crystal; symmetry; method; result; experiment
O8P2RbV; P2_1/c, #14; r²SCAN; "hole mass (along b) 4.8 m_e; hole mass (at 5° from a) 6.9 m_e; hole mass (at 5° from the normal to the ab plane) 41 m_e"; -
Ce2CrRb3S6; C2/m, #12; r²SCAN+rVV10; "hole mass (along b) 32 m_e; hole mass (along a) 33 m_e"; -
Br2Na4O; I4/mmm, #139; r²SCAN; hole mass (in the ab plane) 3.9 m_e; -
BaCl8Na2Np; P2/m, #10; r²SCAN+rVV10; "hole mass (at 13° from [10−1]) 0.56 m_e; hole mass (at 16° from [101]) 4.7 m_e"; -
C9H9NO4; P-1, #2; r²SCAN+rVV10; "hole mass (along a) 1.3 m_e; hole mass (at 7° from [01−1]) 26 m_e"; -
LaNbO4; P2/c; r²SCAN; "hole mass (at 39° from c) 1.6 m_e; hole mass (along b) 2.8 m_e; hole mass (at 39° from the normal to the bc plane) 3.0 m_e"; -
BrCl4Ta; P-1, #2; r²SCAN+rVV10; "hole mass (along b) 4.7 m_e; hole mass (at 19° from the normal to the bc plane) 18 m_e"; -
B2BaS4; P2_1/c, #14; r²SCAN; "hole mass (at 2° from c) 0.70 m_e; hole mass (at 2° from the normal to the bc plane) 5.1 m_e; hole mass (along b) 19 m_e"; -
Bi2Mo3O12 (dibismuth trimolybdenum dodecaoxide); P2_1/c, #14; r²SCAN; "hole mass (at 2° from a) 1.3 m_e; hole mass (at 2° from the normal to the ab plane) 2.1 m_e; hole mass (along b) 4.7 m_e"; -
AmBa2O6Zr; P4/mmm, #123; r²SCAN; hole mass (in the ab plane) 0.70 m_e; -
K2LiAlP2; Ibam; r²SCAN; "hole mass (along c) 1.0 m_e; hole mass (along a) 1.3 m_e; hole mass (along b) 32 m_e"; -
CdCl6CsTb; P312, #149; r²SCAN+rVV10; "hole mass (in the ab plane) 9.8 m_e; hole mass (along c) 14 m_e"; -
Ag2F6Se; C2/m, #12; r²SCAN; "hole mass (along b) 1.1 m_e; hole mass (at 10° from a) 2.6 m_e; hole mass (at 10° from the normal to the ab plane) 3.1 m_e"; -
In2Ta3Cl9; C2/m; r²SCAN+rVV10; "hole mass (at 2° from [101]) 1.3 m_e; hole mass (along b) 1.4 m_e; hole mass (at 12° from [10−1]) 3.6 m_e"; -
RbPuO3Cl; P21/m; r²SCAN; hole mass (along b) 11 m_e; -
AsBa2GaTe5; Pnma, #62; r²SCAN+rVV10; "hole mass (along b) 1.7 m_e; hole mass (along c) 3.1 m_e; hole mass (along a) 6.1 m_e"; -
BaTaF7; P21/m; r²SCAN; "hole mass (along b) 6.9 m_e; hole mass (at 18° from [10−1]) 9.4 m_e; hole mass (along [101]) 14 m_e"; -
Ba2Bi2O2Te3; C2/m, #12; r²SCAN+rVV10; "hole mass (normal to the bc plane) 0.25 m_e; hole mass (along b) 0.29 m_e; hole mass (along c) 1.4 m_e"; -
C14H15NO2; Aea2, #41; r²SCAN+rVV10; hole mass (along a) 40 m_e; -
Ag2MnS4Sn; I-4, #82; r²SCAN; "hole mass (in the ab plane) 1.7 m_e; hole mass (along c) 5.0 m_e"; -
Br8CaGa2; C2/m, #12; r²SCAN+rVV10; "hole mass (along b) 1.8 m_e; hole mass (normal to the bc plane) 8.1 m_e; hole mass (along c) 12 m_e"; -
Ge3As2P; C2/m; r²SCAN+rVV10; "hole mass (at 5° from a) 0.20 m_e; hole mass (along b) 0.46 m_e; hole mass (at 5° from the normal to the ab plane) 4.8 m_e"; -
La2NbO6Rb; C2/m, #12; r²SCAN; "hole mass (along b) 3.8 m_e; hole mass (along a) 7.2 m_e; hole mass (normal to the ab plane) 40 m_e"; -
CaSeO4; P21/c; r²SCAN; "hole mass (along a) 4.4 m_e; hole mass (along b) 26 m_e; hole mass (normal to the ab plane) 40 m_e"; -
FeO6Sc2Sn; P1, #1; r²SCAN+U; hole mass (at 6° from [110]) 20 m_e; -
CdClF2H; P2_1/m, #11; r²SCAN+rVV10; "hole mass (along a) 0.77 m_e; hole mass (along b) 2.4 m_e; hole mass (normal to the ab plane) 49 m_e"; -
Ca2BiTaO6; P21/m; r²SCAN; "hole mass (along b) 0.46 m_e; hole mass (at 18° from the normal to the bc plane) 0.50 m_e; hole mass (at 18° from c) 1.6 m_e"; -
Er2N7P3; P-42_1m, #113; r²SCAN; "hole mass (in the ab plane) 1.9 m_e; hole mass (along c) 1.3 m_e"; -
UMoO6 (uranyl molybdate); P2_1/c, #14; r²SCAN; "hole mass (at 3° from c) 5.1 m_e; hole mass (at 3° from the normal to the bc plane) 8.1 m_e; hole mass (along b) 18 m_e"; -
ordered GdOI0.5Br0.5; P4mm, #99; r²SCAN+rVV10; hole mass (in the ab plane) 0.58 m_e; -
In2Te3 (indium(III) telluride); Imm2, #44; r²SCAN+rVV10; "hole mass (along a) 0.27 m_e; hole mass (along c) 1.1 m_e; hole mass (along b) 8.1 m_e"; In2Te3 (α, F-43m): hole mass = 1.23 m_e (334 K, Hall effect), hole mass = 1.23 m_e
B6O18SnSr7; R-3, #148; r²SCAN; "hole mass (in the ab plane) 15 m_e; hole mass (along c) 26 m_e"; -